Simulation summary

Within hybrid DFT (HSE06), Nd3BiO4Cl4 in Pmm2 (remark: 4f moments left out) is found to have a magnetic moment per atom of 0.00 Bohr magnetons per atom.